Calculated properties

r2SCAN+rVV10 gives NaB2O2N [Fmm2] a calculated band gap of 2.4 eV.
hybrid DFT (HSE06) gives Na2SnTeO6 [P-31c] a calculated band gap of 4.3 eV.
VASP (PBEsol with hybrid band edges) predicts that 10^19.15 cm⁻³ Zn-doped GaAs from growth at 600 °C and anion share 0.7 (remark: in holes, at the solubility limit) has a log10 of the doping limit per cm³ of 19.71.
DFT (r2SCAN) gives LiTm2AsS2 [P-3m1] a mean surface energy of the equilibrium shape of 0.53 J/m², a share of the equilibrium shape on its main form of face of 52 %, a flatness of the equilibrium shape of 1.94, an elongation of the equilibrium shape of 1, a sphericity of the equilibrium shape of 0.80 and a formation energy of a 5 nm particle of -1.900 eV per atom.
DFT (PBEsol) predicts that the Tl PKA in GaAs (ε = −0.25%) has an energy of the Frenkel pair of 4.82 eV and a pair's relaxation volume of -4.05 Å³.
DFT (r2SCAN) predicts that a BaAgAs(10-12) slab [P6_3/mmc] has a surface energy of 0.6 J/m2.
r2SCAN+rVV10 predicts that Sb2Te5O16F8 [P-1] has a calculated least direct gap of 2.18 eV.
DFT (r2SCAN) gives TcAl6 [Cmcm] a formation energy of -0.3 eV/atom.
DFT (r2SCAN) gives SrAlSi [P-6m2] a density of 3.18 g/cm³, an energy above competing phases of -35 meV/atom, a cohesive energy of 3.82 eV/atom and a states at Fermi level of 0.38 per eV per atom.
r2SCAN+rVV10 gives BaAuSi [P6_3/mmc] a volume of 27 Å³/atom.
DFT (r2SCAN) predicts that In(SO4)(OH) [Cc] has a calculated band gap of 4.5 eV.
DFT (PBE) predicts that a Nb5Si3(112) slab [I4/mcm] has a surface energy of 2.3 J/m2.
r2SCAN+rVV10 gives PdInCl7 [P-1] (nonmagnetic calculation) a calculated least direct gap of 1.10 eV.
DFT (r2SCAN) predicts that LaNi2Be2 [I4/mmm] has a net magnetic moment of 0.0 μB/atom.
VASP (PBEsol with hybrid band edges) gives aluminum-doped 4H-SiC with a doping concentration of 10^19.8 cm⁻³, annealed at 1200 °C after growth at 2000 °C, an anion share of 0.5 and a hydrogen pressure of 10^−1 bar (remark: hydrogen from H2 or its compound with the anion, whichever gives it the lower chemical potential) a log10 of the holes per cm³ of 17.17, a log10 of the compensating charge per cm³ of 17.62 and a supersaturation of -0.157 eV.
hybrid DFT (HSE06) gives Cs2IBr [Fm-3m] a calculated band gap of 5.3 eV.